First-principles data

r2SCAN+D3(BJ)-ATM run on Cu2InGaO4 (space group C2/m) finished: enthalpy of formation = -1.40 eV/atom